r2SCAN+D3(BJ) gives YAsS4 in P-1 an E_f of -1.10 eV per atom.
MACE-MPA-0 (machine-learned potential) predicts that orthorhombic Cu8GaSiGe in Imm2, #44 has an E_f of -0.03 eV per atom.
DFT-r2SCAN gives monoclinic Sc5SiSe2S3 in C2/m, #12 an E_f of -1.87 eV per atom.
DFT-PBEsol gives monoclinic Sr2Pd6Sn in C2/m, #12 an E_f of -0.56 eV per atom.
rev-vdW-DF2 predicts that triclinic AlNiTe2Br2 in P-1, #2 has an E_f of -0.60 eV per atom.
r2SCAN-L gives Sc3Pt2Ag3 in P-62m an E_f of -0.70 eV per atom.
DFT-r2SCAN gives trigonal WAlN2 in P3m1, #156 an E_f of -0.83 eV per atom.
MACE-MPA-0 (machine-learned potential) predicts that monoclinic IrNi7GeSi7 in Pm, #6 has an E_f of -0.50 eV per atom.
optB88-vdW gives cubic Ti3MnCr4 in Im-3m, #229 (remark: doubtful: it includes the strain energy of another functional's geometry) an E_f of 0.06 eV per atom.
SevenNet-0 (machine-learned potential) predicts that tetragonal Zr8Cu2GaPd in P422, #89 has an E_f of -0.27 eV per atom.
DFT-PBEsol gives tetragonal LaIr2SnSb in P4/nmm, #129 an E_f of -0.64 eV per atom.
MACE-MPA-0 (machine-learned potential) gives Ga3PAs2 in Cc an E_f of -0.38 eV per atom.
DFT (LDA) predicts that CdZn3S2Te2 in P3m1 (remark: doubtful: it includes the strain energy of another functional's geometry) has an E_f of -0.51 eV per atom.
MACE-MPA-0 (machine-learned potential) gives monoclinic MgZn2HgSSe3 in Pm, #6 an E_f of -0.72 eV per atom.
DFT-HSE06 gives hexagonal CaMg3 in P63/mmc, #194 (remark: doubtful: it includes the strain energy of another functional's geometry) an E_f of -0.04 eV per atom.
WC gives tetragonal BaSrW2O8 in I-4, #82 an E_f of -2.79 eV per atom.